1. ScGaCu2O4 [#164]: DFT-HSE06 computed minimum direct energy gap 3.657 eV